crystal  system  functional  remark  result
pristine (-111) facet of m-HfO2  O atom (bonded to C, and to Hf of the surface) of intact adsorbed hexafluoroacetylacetone (enol), coverage 0.76 per nm²  r²SCAN ΔSCF on r²SCAN+rVV10 geometries  its lab check passed, but had no case like this; at best metastable, as a reacted form is lower  BE(O 1s) relative to E_vac of the surface prior to adsorption (single-line experimental calibration) 536.86 eV; E_B(O 1s) − E_B(substrate O 1s) 1.37 eV; ΔBE_initial(O 1s) vs. substrate peak 0.50 eV; O 1s final-state shift vs. the substrate line 0.87 eV
Ru(0001)-(2×2) with 0.25 ML of O in hcp sites  surface O atom (bonded to 3 Ru, and to Sn of the adsorbate; level with the adsorbate-free surface's top heavy atom) beside reacted SnCl4 (split into Cl3Sn (on O and Ru) and Cl (on Ru)), coverage 0.99 per nm²  r²SCAN ΔSCF on r²SCAN+rVV10 geometries  its lab check passed, but had no case like this; other products may be lower  binding energy E_b of the oxygen 1s level with respect to the Fermi energy after calibration to one experimental line 530.86 eV
α-cristobalite SiO2(101) with 4.9 single silanols per nm²  surface O atom (bonded to Si, and to Al of the adsorbate; 0.3 Å below the adsorbate-free surface's top heavy atom) beside the adsorbed product of the step O-AlMe2* + NH3 → O-AlMe(NH2)* + CH4 (earlier: AlMe3 monomer binds at O-H and loses Me as CH4), coverage 0.61 per nm²  HSE06 ΔSCF on r²SCAN+rVV10 geometries  its lab check passed, but had no case like this; the product may have lower forms  BE(O 1s) relative to E_vac of the surface prior to adsorption (single-line experimental calibration) 536.66 eV; E_B(O 1s) − E_B(substrate O 1s) -1.29 eV
gaseous tetraisopropoxohafnium (Hf(OiPr)4)  O atom (bonded to C and Hf; one of 4 alike), isolated molecule  PBEsol ΔSCF on r²SCAN+rVV10 geometries  its lab check passed, but lacked some of these elements  vacuum-referenced O 1s core-level binding energy calibrated against one experimental peak 536.52 eV; O 1s BE shift from O with 2 bonded H neighbors in H2O vapor -3.38 eV
clean α-Al2O3(0001) surface  O atom (bonded to Mo, and to Al of the surface) of intact adsorbed MoOCl4, coverage 0.73 per nm²  HSE06 ΔSCF on r²SCAN+rVV10 geometries  its lab check passed, but had no case like this; partly dissociated, with a bond stretched by over 18%; a bond of the surface opens; less sure, as electrons probably drifted into a level that the hole pulls down  BE(O 1s) relative to E_vac of the surface prior to adsorption (single-line experimental calibration) 537.55 eV; E_B(O 1s) − E_B(substrate O 1s) 2.31 eV
bare amorphous InGaZnO4  surface O atom (bonded to H, Ga and In; 0.1 Å below the adsorbate-free surface's top heavy atom) beside reacted HF (split into F (on In and Zn) and H (on O)), coverage 0.86 per nm²  PBEsol ΔSCF on r²SCAN+rVV10 geometries  its lab check passed, but had no case like this; one small patch, and a learned potential made the glass; other products may be lower  BE(O 1s) relative to E_vac of the surface prior to adsorption (single-line experimental calibration) 538.66 eV; E_B(O 1s) − E_B(substrate O 1s) 2.58 eV
bare W(110)  O atom (bonded to C and Si, and to W of the surface) of intact adsorbed SiMe3(OMe), coverage 0.88 per nm²  RPBE ΔSCF on r²SCAN+rVV10 geometries  its lab check passed, but had no case like this  binding energy E_b of the oxygen 1s level with respect to the Fermi energy after calibration to one experimental line 532.95 eV
bare (10-10) face of AlN  O atom (bonded to C, and to Al of the surface) of intact adsorbed acetylacetone (enol), coverage 1.08 per nm²  r²SCAN ΔSCF on r²SCAN+rVV10 geometries  its lab check passed, but had no case like this; at best metastable, as a reacted form is lower  BE(O 1s) relative to E_vac of the surface prior to adsorption (single-line experimental calibration) 536.34 eV
bare (110) face of RuAl  O atom (bonded to H and O, and to Ru of the surface) of intact adsorbed H2O2, coverage 1.00 per nm²  r²SCAN ΔSCF on r²SCAN+rVV10 geometries  its lab check passed, but had no case like this; at best metastable, as a reacted form is lower  binding energy E_b of the oxygen 1s level with respect to the Fermi energy after calibration to one experimental line 533.20 eV
pristine molybdenum (110) substrate  O atom (in MoO2; bonded to Mo, and to 3 Mo of the surface) of the adsorbed product of the step MoO2Cl* → MoO2* + Cl* (earlier: MoO2Cl2 dissociates at its bond to Cl), coverage 0.89 per nm²  PBEsol ΔSCF on r²SCAN+rVV10 geometries  its lab check passed, but had no case like this; the product may have lower forms  binding energy E_b of the oxygen 1s level with respect to the Fermi energy after calibration to one experimental line 531.14 eV